Computed values

Re_5 cluster adsorbed on Pt(111), adsorption only, no surface reaction
functional: PBEsol
remark: the same calculation in r2SCAN+rVV10 missed its lab check
heaped or upright form energy, taken relative to the flat-lying form: -0.43 eV

the reaction WBr5(g) + 5 SiH(CH3)3(g) → W(s) + 5 SiBr(CH3)3(g) + 5/2 H2(g)
functional: RPBE//rev-vdW-DF2
remark: this method missed its lab check, putting depositions too far uphill
electronic energy of reaction: -3.61 eV
Δ$_{r}$G at 200 °C, p$_{i}$ = 1 bar for every gas: -4.30 eV
Δ$_{r}$G at 300 °C, p$_{i}$ = 1 bar for every gas: -4.42 eV
Δ$_{r}$G at 400 °C, p$_{i}$ = 1 bar for every gas: -4.56 eV

half-cell reaction [Cu(C$_{5}$H$_{10}$NO$_{2}$S)(H$_{2}$O)$_{3}$]⁺(aq) + e⁻ ⇌ [Cu(C$_{5}$H$_{10}$NO$_{2}$S)(H$_{2}$O)$_{2}$](aq) + H$_{2}$O in water, ligand, in any protonation state: L-methioninate
functional: ωB97M-V/C-PCM//B3LYP-D4 with no outer waters and a literature proton hydration energy
remark: the same calculation in ωB97M-V/SMD missed its lab check
standard reduction potential E° versus the standard hydrogen electrode: 0.40 V

amorphous Ga-Zn oxide (Ga:Zn = 2:1), Ga atom (bonded to 4 O; 3.80 Å from the defect) at an O vacancy (charge +2; the missing O was bonded to 2 Ga and 1 Zn; nearest metals Ga at 2.3 Å, Ga at 2.5 Å, Ga at 2.6 Å, Zn at 3.1 Å and Ga at 3.4 Å)
functional: r2SCAN
remark: such values missed their lab check; a learned potential made the glass
NQCC C_Q for Ga-71: -15.9 MHz
EFG asymmetry parameter η: 0.87

stack of ZrO$_{2}$ (monoclinic, (010) orientation) between TiN(001) electrodes with its oxygen content raised by 5.5 atoms/nm², O on N's site (in the electrode's outer plane; nearest its centre are O at 0.0 Å, Ti at 2.1 Å and Ti at 2.1 Å) in a stack
functional: PBEsol on r²SCAN geometries
remark: atoms' shifts narrowly missed their lab check; one small model of the interface
change in Ti 2p binding energy on introducing the defect (initial-state model, single atom, lower in value of 2 kinds of site 2.1 Å from the defect centre): 0.05 eV
defect-induced initial-state Ti 2p binding-energy shift for one atom 2.1 Å from the defect center (higher-valued of 2 site types at that distance): 0.31 eV
initial-state Ti 2p BE with the defect minus that without it, for one atom 2.2 Å from the defect center: 0.11 eV
defect-induced initial-state Ti 2p binding-energy shift averaged over 2 atoms 2.3 Å from the defect center: -0.01 eV
defect-induced initial-state O 1s binding-energy shift averaged over 2 atoms 2.8 Å from the defect center: -0.01 eV
defect-induced initial-state N 1s binding-energy shift averaged over 4 atoms 2.9 Å from the defect center: 0.01 eV

Ni$_{2}$Si in Pnma, No. 62, interstitial Ga diffusion, lattice parameters b < a < c
functional: PBEsol on r²SCAN geometries
remark: not checked against measurements
energy cost of the true interstitial over the most stable form, where it replaces a host atom on its site: 0.96 eV

In-Ga-Zn oxide (amorphous, 1:2:1 metal atomic ratio), Ga atom (bonded to 4 O; 3.30 Å from the defect) at an O vacancy holding two H (charge 0; as two H on metals; the missing O was bonded to 1 In, 1 Ga and 1 Zn; nearest metals Zn at 1.8 Å, Ga at 2.1 Å, In at 2.6 Å, Ga at 3.1 Å and Ga at 3.2 Å)
functional: LAK on r²SCAN geometries
remark: such values missed their lab check; a learned potential made the glass
NQCC C_Q for Ga-71: 9.4 MHz

In-Ga-Zn oxide (amorphous, 1:3:6 metal atomic ratio), O atom (of a hydroxyl; neighbours Zn at 1.97 Å (which has 4 O), Zn at 2.07 Å (4 O), In at 2.34 Å (6 O); H at 0.993 Å; 0.99 Å from the defect) at interstitial H (charge +1; as a hydroxyl; nearest metals Zn at 2.3 Å, Zn at 2.4 Å, Zn at 2.5 Å, Zn at 2.6 Å and In at 2.8 Å)
functional: r2SCAN
remark: such values missed their lab check; a learned potential made the glass; includes a lasting rearrangement of the glass
C_Q(¹⁷O): -4.14 MHz
EFG asymmetry parameter η: 0.33

gas-phase ligand substitution of PtF$_{6}$ with SiH$_{3}$N(CH$_{3}$)$_{2}$, giving Pt(N(CH$_{3}$)$_{2}$)F$_{5}$ and releasing SiH$_{3}$F
functional: PW6B95-D3(BJ) on a saddle from the learned potential OrbMol-v2
remark: not checked against measurements; DFT didn't confirm this saddle; strong spin-orbit coupling is left out
electronic energy of the step 1 of 2 transition state on the triplet surface relative to separated reactants: -203.0 kJ mol⁻¹

alpha-Al2O3 in R-3c, Ge on Al's site next to La on Al's site, charge 0, spin 1/2, about C1 symmetry, nucleus: O with 3 Al at 1.82 to 1.97 Å and 1 Ge at 1.96 Å, 1.96 Å from the atom with the most spin
functional: r²SCAN on HSE06 geometries
remark: this charge is never the stable one; in a test radical the isotropic part was over 25% off the all-electron value
¹⁷O hyperfine coupling (A$_{xx}$ + A$_{yy}$ + A$_{zz}$)/3: -117 MHz
anisotropic ¹⁷O hyperfine coupling constant b (A∥ = a + 2b): -19.1 MHz

fully strained Si$_{0.5}$Ge$_{0.5}$ epilayer on (001)-oriented silicon, Si atom (bonded to 1 H at 1.65 Å, 3 Si at 2.32 to 2.34 Å and 1 Ge at 2.58 Å; bonded to the added H; 6.6 Å into the Si0.5Ge0.5 from the interface) at interstitial H (charge -1; 7.5 Å into the Si0.5Ge0.5 from the interface) in a stack
functional: PBEsol ΔSCF on HSE06 geometries
remark: atoms' shifts narrowly missed their lab check; one small model of the interface; the frozen core made Si's shifts 12% too large in test molecules
Si 2p core-level shift (CLS) referenced to the same atom in the defect-free cell: -0.39 eV
initial-state contribution to the Si 2p core-level shift relative to the same atom without the defect: -0.43 eV
contribution of final-state screening to the silicon 2p XPS shift compared with the same atom without the defect: 0.04 eV

GaAs in F$\bar{4}$3m, No. 216, Ni_Ga at the As core of the perfect 60° dislocation, Burgers vector 1/2⟨110⟩, line along ⟨110⟩, glide plane (111), core structure: glide set, with a 5/7 ring and a single period, one defect per 16.0 Å of line
functional: r2SCAN
remark: this method missed its lab check in Si; includes the potential of a charged line, which depends on the cell; an electronic state is unsure
E$_{b}$ to the dislocation (q = -1, E$_{b}$ > 0 attractive): 0.46 eV

cassiterite (SnO$_{2}$), Pd$_\text{Sn}$ defect, charge -1, spin 1/2, about C2h symmetry, nucleus: Sn with 6 O at 2.05 to 2.09 Å, 3.68 Å from the atom with the most spin, mean of 2 alike
functional: r²SCAN on HSE06 geometries
site spin magnetisation (Voronoi-cell integration): 0.001 electrons

amorphous Al$_{2}$O$_{3}$ on an amorphous InGaZnO$_{4}$ substrate, O atom (bonded to 4 Al at 1.84 to 2.15 Å; 2.8 Å from the defect's centre; 3.2 Å into the amorphous Al2O3 from the interface) at In on Al's site (charge 0; 1.4 Å into the amorphous Al2O3 from the interface) in a stack
functional: r²SCAN ΔSCF on HSE06 geometries
remark: atoms' shifts narrowly missed their lab check; one small model of the interface; includes a wider rearrangement of the stack; atoms move off their sites
O 1s core-level shift (CLS) referenced to the same atom in the defect-free cell: 0.29 eV

reaction SiH3N(CH3)2* → N(CH3)2* + SiH3* on Co/Si-terminated CoSi(100) precovered with 1.9 (EtCp) per nm², 1.56 nm² of surface per periodic cell
functional: harmonic transition-state theory on r²SCAN+rVV10//rev-vdW-DF2
remark: the same calculation in rev-vdW-DF2 missed its lab check on clean surfaces' barriers; the energy of spin polarization is rev-vdW-DF2's; only an estimate, as no saddle converged; the slab's lower magnetic state isn't used; may be too fast, as any rise to the separated fragments isn't counted
decadic logarithm of the reactive sticking coefficient at 300 °C in the absence of blocking by the layer: -0.3

InAlP$_{2}$(P-4m2):Se_P 6.25%, 1.4×10²¹ cm⁻³, ordered alloy, neutral dopants in a periodic supercell, undoped r2SCAN lattice parameters, without SOC
functional: LAK on r²SCAN geometries
remark: the same calculation in HSE06 missed its lab check
calculated carrier-induced bandgap shift at matched electron density (undoped host, uniform neutralising background): 0.000 eV

amorphous In-Ga-Zn oxide (In:Ga:Zn = 3:2:1), O atom (bonded to 3 In; 3.22 Å from the defect) at an O vacancy (charge 0; the missing O was bonded to 3 In and 1 Ga; nearest metals In at 1.9 Å, In at 2.1 Å, In at 2.4 Å, Ga at 2.4 Å and Ga at 3.7 Å)
functional: HSE06 on r²SCAN geometries
remark: such values missed their lab check; a learned potential made the glass; it may ionize in a larger cell
C_Q(¹⁷O): 4.74 MHz

diamond cubic Si in Fd$\bar{3}$m, No. 227, Pt$_\text{Si}$–S$_\text{Si}$ complex, charge -1, spin 1/2, about Cs symmetry, nucleus: Pt with 4 Si at 2.35 to 2.79 Å and 1 S at 2.40 Å, part of the defect and with the most spin
functional: r²SCAN on HSE06 geometries
remark: transition-metal guests' couplings missed their lab check; this charge is never the stable one; the orbital term is left out, and may be large; in a test radical the isotropic part was over 25% off the all-electron value
¹⁹⁵Pt dipolar hyperfine constant A$_{dip}$ (A$_{∥}$ = A$_{iso}$ + 2A_dip): 249 MHz

single iridium adatom supported on monolayer HfS$_{2}$ in the 1T phase
functional: rev-vdW-DF2
remark: the same calculation in r2SCAN+rVV10 missed its lab check on metal adatoms
E$_{b}$ of the adatom relative to the free atom (negative = bound): -5.252 eV

short-circuited W(110)/Hf$_{0.5}$Zr$_{0.5}$O$_{2}$(001)/W(110) capacitor with a polar Pca2_1 film, 8 cation planes thick, ordered alloy, bcc W strained to fit the film, abrupt single-domain model, polarization counted from cubic fluorite, with 1/2 O removed and 1/2 N added for each outermost cation at its top interface, at the bottom electrode
functional: LDA on r²SCAN+rVV10 geometries
remark: the same calculation in r2SCAN+rVV10 missed its lab check; includes any change in the interface's bonding
change in electron barrier height on polarisation reversal (pointing away from the electrode minus towards it): -0.48 eV

Cu in place of Si at the WSi$_{2}$(110) (tetragonal) / TiN(111) (Ti-terminated) coincidence interface, solute coverage 1 atom per 0.71 nm², 4:9 coincidence cell, 0.2° rotation, TiN strained 1.2% and 0.4%
functional: RPBE
remark: the same calculation in r2SCAN missed its lab check; an idealized interface, with no sites tried inside the TiN; the conductor would break within itself first
change in Griffith work of interfacial separation per solute atom (Rice-Wang, negative if embrittling), solute on the TiN fracture surface: 0.30 eV

added B atom in a-Cu$_{50}$Zr$_{50}$, largest interstitial voids as initial sites, relaxed, arithmetic mean over sites
functional: PBEsol on r²SCAN geometries
remark: the same calculation in r2SCAN missed its lab check; a learned potential made the glass; single hops understate the barrier to diffusion
E$_{m}$ of the easiest single hop: 0.87 eV

parallel bilayer of MoSi2N4 with its upper layer shifted 1/6 of the cell's long diagonal from AbBcBbA AbBcBbA stacking, under a vertical pressure of 2 GPa, sites lettered from the bottom, anions in capitals, AbBcBbA BcCaCcB is at 1/3
functional: r²SCAN+rVV10
remark: not checked against measurements
energy (enthalpy) relative to AbBcBbA BcCaCcB stacking: 59.20 meV per unit cell
vertical distance between the nearest atomic planes of adjacent layers: 3.058 Å
electrostatic potential of the top vacuum region relative to the bottom one: 43.6 mV

monoclinic HfO$_{2}$, Lu$_\text{Hf}$–W$_\text{Hf}$ complex, charge -1, spin 1, about C1 symmetry, nucleus: Hf with 7 O at 2.00 to 2.28 Å, 3.39 Å from the atom with the most spin
functional: HSE06
remark: hardly checked against measurements for such a metal; the isotropic part lacks core polarization
isotropic component of the ¹⁷⁷Hf hyperfine tensor: 4.15 MHz
axial part (A∥ − A$_{iso}$)/2 of the ¹⁷⁷Hf hyperfine tensor: 0.40 MHz